Calculated properties

DFT (PBEsol) run on cinnabar cadmium telluride (P3_121, trigonal), Nb_Cd defect, 1 of 12 replaced finished: a = 4.517 Å, c-axis length = 10.27 Å, doped-site bond distance d_avg, averaged over the 4 nearest neighbours = 2.737 Å, ΔV/V (per-atom volumes) = -0.157 %
r2SCAN meta-GGA run on CuSiSr2 (R3m, rhombohedral), K_Sr defect (site 2 of 2), 1 of 26 replaced finished: a = 4.215 Å, c-axis length = 24.75 Å, doped-site bond distance d_avg, averaged over the 6 nearest neighbours = 3.407 Å, ΔV/V (per-atom volumes) = 0.456 %
r2SCAN meta-GGA run on Al3CoCuNi (P4mm, tetragonal), Fe_Ni defect, 1 of 4 replaced finished: a = 2.879 Å, c-axis length = 8.697 Å, doped-site bond distance d_avg, averaged over the 8 nearest neighbours = 2.475 Å, ΔV/V (per-atom volumes) = 0.163 %
r2SCAN meta-GGA run on Sc2TeSe (R3m), I substituting for Te, 14.3% I finished: a = 3.900 Å, c-axis length = 20.74 Å, doped-site bond distance d_avg, averaged over the 6 nearest neighbours = 3.069 Å, ΔV/V (per-atom volumes) = 0.411 %
r2SCAN+D3(BJ) run on Hf2Nb2S5Te3 (Pm, monoclinic), As_Te defect (site 3 of 3), 1 of 6 replaced finished: a = 6.236 Å, lattice parameter b = 3.572 Å, c-axis length = 12.94 Å, doped-site bond distance d_avg, averaged over the 3 nearest neighbours = 2.592 Å, ΔV/V (per-atom volumes) = -1.407 %
DFT (PBEsol) run on Cr3Ni5 (Cmmm, orthorhombic), Au_Ni defect (site 1 of 3), 1 of 20 replaced (remark: doubtful) finished: a = 7.007 Å, lattice parameter b = 7.237 Å, c-axis length = 3.473 Å, doped-site bond distance d_avg, averaged over the 12 nearest neighbours = 2.576 Å, ΔV/V (per-atom volumes) = 2.310 %
r2SCAN meta-GGA run on NaRbS (P4/nmm, tetragonal), Pt_Na defect, 1 of 8 replaced finished: a = 4.704 Å, c-axis length = 7.702 Å, doped-site bond distance d_avg, averaged over the 4 nearest neighbours = 2.630 Å, ΔV/V (per-atom volumes) = 2.420 %
r2SCAN meta-GGA run on Cr3N2 (C2/m, monoclinic), P_N defect (site 2 of 3), 1 of 18 replaced (remark: doubtful: the cells may be in different spin or electronic states, so their differences needn't come from the stated change) finished: a = 13.69 Å, lattice parameter b = 2.860 Å, c-axis length = 7.717 Å, doped-site bond distance d_avg, averaged over the 6 nearest neighbours = 2.237 Å, ΔV/V (per-atom volumes) = 10.87 %
r2SCAN meta-GGA run on TaIrCo6 (P4/mmm), Ni substituting for Ir, 1 in 4 finished: a = 3.599 Å, c-axis length = 7.294 Å, doped-site bond distance d_avg, averaged over the 12 nearest neighbours = 2.476 Å, ΔV/V (per-atom volumes) = -1.271 %
r2SCAN meta-GGA run on Ba9K9Sb8Te (R3m, rhombohedral), long dopant–dopant distance finished: a = 15.66 Å, c-axis length = 31.30 Å, shortest Te–Te distance = 9.039 Å
HSE06 hybrid DFT run on AlF5Tl2 (Cmcm, orthorhombic), Zn_Tl defect, 1 of 8 replaced finished: a = 9.380 Å, lattice parameter b = 9.302 Å, c-axis length = 7.300 Å, doped-site bond distance d_avg, averaged over the 10 nearest neighbours = 2.881 Å, ΔV/V (per-atom volumes) = 4.335 %
r2SCAN meta-GGA run on cadmium tin phosphide chalcopyrite, Ga_Sn defect, 1 of 10 replaced finished: a = 5.907 Å, c-axis length = 11.54 Å, doped-site bond distance d_avg, averaged over the 4 nearest neighbours = 2.378 Å, ΔV/V (per-atom volumes) = -1.314 %
DFT (PBEsol) run on huntite-type Al3B4EuO12, N_O defect (site 2 of 3), 1 of 24 replaced finished: a = 9.357 Å, c-axis length = 7.294 Å, average nearest-neighbor distance at the doped site = 1.431 Å, ΔV/V (per-atom volumes) = 0.520 %
r2SCAN meta-GGA run on famatinite Cu3S4Sb (I-42m, tetragonal) finished: a = 5.372 Å, c-axis length = 10.74 Å [experiment: a = 5.384, c = 10.77 Å (famatinite, 299 K, X-ray diffraction)]
r2SCAN+D3(BJ) run on InSb2Se3 (P-3m1) finished: a = 4.045 Å, c-axis length = 23.26 Å
r2SCAN meta-GGA run on Al3Ba2Ge4Mg (C222, orthorhombic) finished: a = 6.728 Å, lattice parameter b = 6.750 Å, c-axis length = 10.29 Å
HSE06 hybrid DFT run on Mg2HgS3 (Fdd2) finished: a = 8.115 Å, lattice parameter b = 24.34 Å, c-axis length = 11.51 Å
HSE06 hybrid DFT run on InPS2Se2 (P1), Cl substituting for S (site 1 of 2), 1 in 12 finished: a = 5.917 Å, lattice parameter b = 6.036 Å, c-axis length = 6.212 Å, ΔV/V (per-atom volumes) = 2.036 %
r2SCAN meta-GGA run on Zr6AuAg (Pm-3), Zn substituting for Ag, 1 in 4 finished: a = 5.520 Å, doped-site bond distance d_avg, averaged over the 12 nearest neighbours = 3.077 Å, ΔV/V (per-atom volumes) = -0.402 %
r2SCAN meta-GGA run on Cs2NaNbOF5 (I4mm) finished: a = 6.320 Å, c-axis length = 8.741 Å
r2SCAN+D3(BJ) run on ZrPt4S5Se5 (Cm), Bi substituting for Se (site 2 of 5), 10% Bi finished: a = 31.15 Å, lattice parameter b = 3.678 Å, c-axis length = 5.448 Å, doped-site bond distance d_avg, averaged over the 3 nearest neighbours = 2.739 Å, ΔV/V (per-atom volumes) = -1.379 %
r2SCAN meta-GGA run on CN2Nb3 (Immm, orthorhombic) finished: a = 3.127 Å, lattice parameter b = 4.409 Å, c-axis length = 9.559 Å
DFT (PBEsol) run on Co6MnP4 (P-6m2, hexagonal), Ni_Co defect (11-fold site), with 5.56% nickel finished: a = 6.454 Å, c-axis length = 3.285 Å, doped-site bond distance d_avg, averaged over the 11 nearest neighbours = 2.443 Å, ΔV/V (per-atom volumes) = 0.216 %
DFT (PBEsol) run on PuRu (Pm-3m, cubic) (remark: doubtful) finished: a = 3.323 Å, volumetric mass density = 15.62 g/cc, average nearest-neighbor distance = 2.878 Å, shortest interatomic contact = 2.878 Å [experiment: a = 3.363 Å (CsCl type), density 14.87 g/cm³ (CsCl type, from X-ray cell)]